Computed values

P2Te2S [R-3m, #166]
functional: HSE06+D3(BJ)
formation energy from the elements: 0.1 eV atom⁻¹

Li2ZnScInSe4S [Cm, #8]
functional: r²SCAN+D3(BJ)
remark: doubtful: it includes the strain energy of another functional's geometry
formation energy from the elements: -1.3 eV atom⁻¹

KLiTa2O6 [Fm-3m]
functional: RPA@r²SCAN
formation energy from the elements: -2.8 eV atom⁻¹

calcium bismuth zirconium oxide CaBi2ZrO6 [R3, #146]
functional: PBEsol
formation energy from the elements: -2.3 eV atom⁻¹

aluminum indium niobium oxide AlInNb2O8 [P2, #3]
functional: LDA
remark: doubtful: it includes the strain energy of another functional's geometry
formation energy from the elements: -2.9 eV atom⁻¹

intermetallic YZr3 [P4/mmm, #123]
functional: AM05
formation energy from the elements: 0.1 eV atom⁻¹

BaBiPO6 [P312]
functional: MS-PBEl
formation energy from the elements: -1.7 eV atom⁻¹

ruthenium zirconium silicide Ru3ZrSi2 [P-3m1, #164]
functional: r2SCAN
formation energy from the elements: -0.7 eV atom⁻¹

Y2PdTe [R3m]
functional: r²SCAN+SOC
formation energy from the elements: -1.2 eV atom⁻¹

intermetallic SrMgLa2 [Pmm2, #25]
functional: r²SCAN+SOC
formation energy from the elements: 0.0 eV atom⁻¹

strontium yttrate [Fd-3m, #227]
functional: HSE06
remark: doubtful: it includes the strain energy of another functional's geometry
formation energy from the elements: -3.5 eV atom⁻¹

intermetallic Zr4PtGa [I422, #97]
functional: HSE06
formation energy from the elements: -0.7 eV atom⁻¹

bismuthyl fluoride [P63mc, #186]
functional: RPA@r²SCAN
formation energy from the elements: -1.8 eV atom⁻¹

ScTiAg8 [P4/m]
functional: optB88-vdW
formation energy from the elements: -0.1 eV atom⁻¹

intermetallic ScZrZn2 [Fm-3m, #225]
functional: r2SCAN
formation energy from the elements: -0.3 eV atom⁻¹

Zr4S5Se3 [Pm]
functional: LDA
remark: doubtful: it includes the strain energy of another functional's geometry
formation energy from the elements: -1.5 eV atom⁻¹